Q: What does r2SCAN meta-GGA give for an O vacancy in amorphous In-Ga oxide (In:Ga = 1:5) (32 sampled sites that can trap electrons, Fermi level at the conduction band minimum) (remark: a learned potential made the glass; not checked against measurements)?
A: The fraction of sites with thermodynamically stable charge state +2 is 78 % and the fraction of sites with thermodynamically stable charge state 0 is 22 %.